First-principles data

Crystal, Symmetry, Case, Method, Remark, Defect formation energy [eV]
trigonal CGe₆Sn, P3m1, "neutral missing germanium atom (site 4 of 6), 32-atom cell, chemical potentials of the pure elements", MACE-MPA-0 (machine-learned potential), -, 1.63
MgCd2ZnS4, Pm, "neutral Mg vacancy, under -1.2% of biaxial strain in the (001) plane ({10-10} on the underlying hexagonal axes), 32-atom cell, from the pure elements", PBEsol, -, 5.56
CSZr₂ MAX phase, -, "neutral antisite carbon on the sulfur sublattice, 32-atom cell, chemical potentials of the pure elements", LDA, doubtful: it includes the strain energy of another functional's geometry, 4.81
Co3Sn2S2, R-3m, "neutral S vacancy, 28-atom cell, from the pure elements", SevenNet-l3i5 (machine-learned potential), -, 1.88
orthorhombic GeNiPd, Pmn2₁, "neutral missing palladium atom (site 2 of 2), 24-atom cell, chemical potentials of the pure elements", PBEsol, -, 0.94
TiWAs2, Imm2, "neutral As vacancy (next to 2 Ti and 4 W), under +1% of biaxial strain in the (010) plane ({100} on the underlying tetragonal axes), 36-atom cell, from the pure elements", PBE, doubtful: it includes the strain energy of another functional's geometry, 3.60
trigonal MoNbS₂Se₂, P3m1, "neutral missing sulfur atom (next to 3 Mo), 24-atom cell, chemical potentials of the pure elements", PET-MAD-S 1.6 (machine-learned potential), doubtful: it includes the strain energy of another functional's geometry, 3.38
triclinic Sb₄Se₃Te₃, P1, "neutral antisite tellurium on the selenium sublattice (site 2 of 3), 30-atom cell, chemical potentials of the pure elements", PET-OMat-S (machine-learned potential), doubtful: it includes the strain energy of another functional's geometry, 0.23
HfNbAlC, P-3m1, "neutral Al vacancy, 32-atom cell, from the pure elements", PBEsol, -, 3.23
orthorhombic Pt₂Si₃V, Pmc2₁, "neutral antisite vanadium on the silicon sublattice (9-fold site), 24-atom cell, chemical potentials of the pure elements", PET-OMat-S (machine-learned potential), -, 1.14
rhombohedral Be₄CdS₃Se₂, R3m, "neutral antisite selenium on the sulfur sublattice (site 1 of 3), 40-atom cell, chemical potentials of the pure elements", SevenNet-l3i5 (machine-learned potential), -, 0.41
TiC, P63/mmc, "neutral C vacancy, 32-atom cell, C-rich", LDA, doubtful: it includes the strain energy of another functional's geometry, 1.90
MgGeTi2O6, R3, "neutral Mg interstitial, 40-atom cell, from the pure elements", PET-OMAD-S (machine-learned potential), -, 0.04
hexagonal B₄NbTi, P6/mmm, "neutral carbon interstitial, 24-atom cell, chemical potentials of the pure elements", AM05, doubtful: it includes the strain energy of another functional's geometry, 5.69
orthorhombic B₂Ru, -, "neutral missing ruthenium atom, supercell size: 24 atoms, chemical potential limit: B-rich", PBEsol, -, 3.37
B2 CuPd, Pm-3m, "neutral antisite palladium on the copper sublattice, supercell size: 32 atoms, chemical potential limit: Cu-rich", PET-OMat-S (machine-learned potential), -, 0.76
tetragonal Al₆MoNb, P4/mmm, "neutral missing aluminum atom (next to 8 Al and 4 Nb), 32-atom cell, chemical potentials of the pure elements", PBE, -, 1.13
Ta2W2GeSi7, Imm2, "neutral Si vacancy (site 2 of 7), 24-atom cell, from the pure elements", PBE, -, 2.89
monoclinic NbO₄Y, P2/c, "neutral antisite yttrium on the niobium sublattice, 24-atom cell, chemical potentials of the pure elements", PET-OMat-S (machine-learned potential), -, 2.99
CuPt-ordered AsIn₂P, -, "neutral antisite indium on the phosphorus sublattice, 28-atom cell, chemical potentials of the pure elements", r2SCAN, -, 2.57
HfSSe, P21/m, "neutral Se-on-S antisite, 24-atom cell, from the pure elements", PBE+D3(BJ), -, 0.56
half-Heusler HfPdSn, -, "neutral missing tin atom, 24-atom cell, chemical potentials of the pure elements", LDA, -, 4.50
TiSn3S8, R-3m, "neutral Sn vacancy, 24-atom cell, from the pure elements", PET-OMat-S (machine-learned potential), -, 1.88
tetragonal MnNaP, P4/nmm, "neutral lithium interstitial, 24-atom cell, chemical potentials of the pure elements", PBEsol, -, 1.11
AuCuSn2, R3, "neutral Cu vacancy (site 3 of 3), 24-atom cell, from the pure elements", PET-MAD-S 1.6 (machine-learned potential), -, 0.36
orthorhombic Si₄Ta₂TiW, Pmm2, "neutral missing tantalum atom (next to 6 Si, 2 Ta and 4 W), 32-atom cell, chemical potentials of the pure elements", r2SCAN, -, 2.20
rhombohedral Co₃IrSi₄, R3, "neutral antisite silicon on the cobalt sublattice, 32-atom cell, chemical potentials of the pure elements", rSCAN, doubtful: it includes the strain energy of another functional's geometry, 3.76
rhombohedral CGa₂S, R3m, "neutral missing gallium atom (4-fold site), 28-atom cell, chemical potentials of the pure elements", rSCAN, doubtful: it includes the strain energy of another functional's geometry, 2.96
theta-Al₂O₃, -, "neutral missing oxygen atom (site 3 of 3), supercell size: 30 atoms, chemical potential limit: O-rich", r2SCAN, -, 7.19
orthorhombic MgO₃Zn₂, Imm2, "neutral missing oxygen atom (site 1 of 3), biaxially strained by +1% in the (100) plane ({110} in cubic notation), cell of 30 atoms, elemental reference states", PBEsol, -, 3.90
tetragonal Cd₂SeTe, P-4m2, "neutral missing selenium atom, 32-atom cell, chemical potentials of the pure elements", LDA, doubtful: it includes the strain energy of another functional's geometry, 2.90
cubic Mo₂TaW, Fm-3m, "neutral missing tantalum atom, 32-atom cell, chemical potentials of the pure elements", r2SCAN+rVV10, doubtful: it includes the strain energy of another functional's geometry, 4.39